Calculated properties

Q: What does PBEsol give for MoFe₃ [Cmcm]?
A: The density of states within about 0.2 eV of the Fermi level is 0.929 states/eV per atom, the spin polarisation near the Fermi level is -7.80 % and the largest spin moment on one atom is 2.319 μB.

Q: What does v2-sregTM give for TaNbV₂O₆ [R3]?
A: The density of states within about 0.2 eV of the Fermi level is 0.320 states/eV per atom, the spin polarisation near the Fermi level is -45.82 % and the largest spin moment on one atom is 1.861 μB.

Task: estimate the PBEsol result for Ni₃Pb₄ [C2/m].
Answer: density of states within about 0.2 eV of the Fermi level 0.547 states/eV per atom

Q: What does PBEsol give for Zr3NbFe2 [P4/mmm]?
A: The density of states within about 0.2 eV of the Fermi level is 0.781 states/eV per atom, the shear modulus (Hill average) is 51.66 GPa, the Young's modulus (Hill average) is 139.5 GPa, the elastic constant C11 is 258.1 GPa, the elastic constant C12 is 111.2 GPa and the elastic constant C13 is 114.7 GPa.

Q: What does SOGGA give for ZrSSe [Cm] (in the unit cell of MoSSe)?
A: The density of states within about 0.2 eV of the Fermi level is 0.394 states/eV per atom.

Q: What does vdW-DF3-opt1 give for Y₂Ag₅Si₂ [P4/mmm]?
A: The density of states within about 0.2 eV of the Fermi level is 0.512 states/eV per atom.

Task: estimate the r2SCAN-L result for MnCrF₆ [R3̄].
Answer: density of states within about 0.2 eV of the Fermi level 0.679 states/eV per atom, spin polarisation near the Fermi level 100 % and largest spin moment on one atom 3.771 μB

Q: What does LDA give for WReTe4 [Cmm2]?
A: The density of states within about 0.2 eV of the Fermi level is 0.367 states/eV per atom.